Simulation summary

When Mn3PtNi4 (Cmmm) is calculated with PBEsol+SOC, the net magnetic moment is 1.57 μB per atom.
We ran PBEsol on the (001) surface of Fe5Co6Ga (Immm) (17.9 Å film) and found that its net magnetic moment is 1.90 μB per atom.
We ran PBEsol on Ce2Pt5RhB2 (#139) and found that its net magnetic moment is 0.11 μB per atom.
We ran LDA on Co6BSiGe (#174) and found that its net magnetic moment is 0.40 μB per atom.
When a (110)-oriented Y2NiF8 surface (#12) (11.0 Å thick layer) is calculated with r2SCAN, the net magnetic moment is 0.18 μB per atom.
We ran PBEsol on a (101)-oriented Pt2Ni3 surface (#139) (10.6 Å thick layer) and found that its net magnetic moment is 0.55 μB per atom.
We ran PBEsol on HfFe5 (#216) and found that its net magnetic moment is 1.67 μB per atom.
We ran PBEsol on the (11-20) surface of Fe5Si (P-3m1) (7.9 Å film) and found that its net magnetic moment is 1.74 μB per atom.
We ran PBEsol on a (100)-oriented MnFe2Ni surface (#139) (3.5 Å thick layer) and found that its net magnetic moment is 2.58 μB per atom.
When a (110)-oriented NbRu2Fe surface (#123) (6.6 Å thick layer) is calculated with HSE06, the net magnetic moment is 1.14 μB per atom.
We ran r2SCAN on a (110)-oriented VSnS4 surface (#74) (4.9 Å thick layer) and found that its net magnetic moment is 0.08 μB per atom.
We ran BEEF-vdW on Co2Pt2NiRh2 (#6) and found that its net magnetic moment is 0.77 μB per atom.
We ran HLE17 on a (0001)-oriented MnCo3 surface (#166) (15.8 Å thick layer) (remark: doubtful: the result may owe much to the strain of another method's geometry) and found that its net magnetic moment is 2.14 μB per atom.
We ran PBEsol on a (100)-oriented TbNi2Ge2 surface (#139) (4.0 Å thick layer) and found that its net magnetic moment is 1.19 μB per atom.
We ran PBEsol+SOC on a (010)-oriented MnFeGe surface (#59) (7.5 Å thick layer) and found that its net magnetic moment is 1.85 μB per atom.
We ran PBEsol on Ba4V2Se5S3 (#1) and found that its net magnetic moment is 0.14 μB per atom.
We ran r2SCAN on a (100)-oriented ScCoH3 surface (#63) (3.4 Å thick layer) and found that its net magnetic moment is 0.20 μB per atom.
When a (001)-oriented NpS surface (#225) (10.8 Å thick layer) is calculated with MVS, the net magnetic moment is 1.96 μB per atom.
When Co8Fe3Ru3Ni2 (Fmm2) is calculated with SOGGA, the net magnetic moment is 0.86 μB per atom.
We ran LDA on a slab cut parallel to the (001) plane of HfCrP (around 8 angstroms thick, outermost hafnium swapped out for iron) and found that its net magnetic moment is 0.00 μB per atom.
When a (11-20)-oriented RbMnVBr6 surface (#149) (10.0 Å thick layer) is calculated with PBEsol, the net magnetic moment is 0.78 μB per atom.
We ran HSE03 on Mn2Fe2Co2SnSi (#115) and found that its net magnetic moment is 1.97 μB per atom.
When a 2D form of InSnCrF6 (#143) (2L) is calculated with MS1, the net magnetic moment is 0.33 μB per atom.
When a (001)-oriented CoPt2 surface (#63) (5.7 Å thick layer) is calculated with optPBE-vdW, the net magnetic moment is 0.86 μB per atom.
When a slab cut parallel to the (100) plane of GdVO4 (around 7 angstroms thick, outermost oxygen swapped out for sulfur) is calculated with EV93, the net magnetic moment is 1.17 μB per atom.
We ran HSE06 on a (001)-oriented ε-FeSi surface (#198) (6.6 Å thick layer) and found that its net magnetic moment is 0.94 μB per atom.
We ran BEEF-vdW on a (110)-oriented Ir4CoAl5 surface (#123) (8.4 Å thick layer) and found that its net magnetic moment is 0.03 μB per atom.
We ran r2SCAN+rVV10 on the (001) surface of CrB4 (Pnnm) (4.2 Å film) and found that its net magnetic moment is 0.30 μB per atom.
When a (11-20)-oriented NiCo2Ge2 surface (#187) (3.9 Å thick layer) is calculated with PBEsol (remark: not the ground state), the net magnetic moment is 0.43 μB per atom.
We ran r2SCAN on a slab cut parallel to the (100) plane of Pd5Ni7 (approximately 12 Å in thickness, {10-12}-oriented in the parent hexagonal frame, platinum in place of the outermost palladium) and found that its net magnetic moment is 0.64 μB per atom.
When the (100) surface of β-BiFeO3 (Pnma) (5.5 Å film) is calculated with r2SCAN+rVV10 (remark: not the ground state), the net magnetic moment is 1.00 μB per atom.
We ran HISS on a (010)-oriented Ru3Co2Ni2 surface (#8) (5.1 Å thick layer) (remark: doubtful: the run may have ended in a false, metastable or unconverged electronic or spin state) and found that its net magnetic moment is 1.78 μB per atom.